{"compound": "amorphous Si14As9Te71S6", "method": "r2SCAN+rVV10", "remark": "a learned potential made the glass", "harmonic specific heat at 500 K [kJ/(kg K)]": 0.237, "harmonic specific heat at 600 K [kJ/(kg K)]": 0.238}
{"compound": "amorphous SiAlHfOxNy (Si:Al:Hf = 40:31:29, O:N = 50:50)", "method": "r2SCAN+rVV10", "remark": "a learned potential made the glass", "harmonic specific heat at 100 K [kJ/(kg K)]": 0.143, "harmonic specific heat at 150 K [kJ/(kg K)]": 0.231, "harmonic specific heat at 200 K [kJ/(kg K)]": 0.309, "harmonic specific heat at 250 K [kJ/(kg K)]": 0.373, "harmonic specific heat at 300 K [kJ/(kg K)]": 0.425, "harmonic specific heat at 400 K [kJ/(kg K)]": 0.499}
{"compound": "amorphous Ge0.23Sb0.18Se0.59", "method": "r2SCAN+rVV10", "remark": "a learned potential made the glass", "harmonic specific heat at 100 K [kJ/(kg K)]": 0.211, "harmonic specific heat at 150 K [kJ/(kg K)]": 0.247, "harmonic specific heat at 200 K [kJ/(kg K)]": 0.265, "harmonic specific heat at 250 K [kJ/(kg K)]": 0.274, "harmonic specific heat at 300 K [kJ/(kg K)]": 0.280, "harmonic specific heat at 400 K [kJ/(kg K)]": 0.285}
{"compound": "amorphous Ti70Nb30 oxide", "method": "r2SCAN+rVV10", "remark": "a learned potential made the glass", "harmonic specific heat at 500 K [kJ/(kg K)]": 0.718, "harmonic specific heat at 600 K [kJ/(kg K)]": 0.746}
{"compound": "amorphous HfScZrOxNy (Hf:Sc:Zr = 64:28:8, O:N = 78:22)", "method": "r2SCAN+rVV10", "remark": "a learned potential made the glass", "harmonic specific heat at 500 K [kJ/(kg K)]": 0.373, "harmonic specific heat at 600 K [kJ/(kg K)]": 0.385}
{"compound": "amorphous As–Te (20 at.% As and 80 at.% Te)", "method": "r2SCAN+rVV10", "remark": "a learned potential made the glass", "harmonic specific heat at 100 K [kJ/(kg K)]": 0.176, "harmonic specific heat at 150 K [kJ/(kg K)]": 0.194, "harmonic specific heat at 200 K [kJ/(kg K)]": 0.202, "harmonic specific heat at 250 K [kJ/(kg K)]": 0.206, "harmonic specific heat at 300 K [kJ/(kg K)]": 0.208, "harmonic specific heat at 400 K [kJ/(kg K)]": 0.210}
{"compound": "amorphous Sb0.37Te0.63", "method": "r2SCAN+rVV10", "remark": "a learned potential made the glass", "harmonic specific heat at 100 K [kJ/(kg K)]": 0.170, "harmonic specific heat at 150 K [kJ/(kg K)]": 0.185, "harmonic specific heat at 200 K [kJ/(kg K)]": 0.190, "harmonic specific heat at 250 K [kJ/(kg K)]": 0.193, "harmonic specific heat at 300 K [kJ/(kg K)]": 0.195, "harmonic specific heat at 400 K [kJ/(kg K)]": 0.197}
{"compound": "amorphous Fe0.48Co0.22Ni0.19P0.11", "method": "r²SCAN", "remark": "a learned potential made the glass", "harmonic specific heat at 100 K [kJ/(kg K)]": 0.242, "harmonic specific heat at 150 K [kJ/(kg K)]": 0.331, "harmonic specific heat at 200 K [kJ/(kg K)]": 0.377, "harmonic specific heat at 250 K [kJ/(kg K)]": 0.403, "harmonic specific heat at 300 K [kJ/(kg K)]": 0.419, "harmonic specific heat at 400 K [kJ/(kg K)]": 0.435}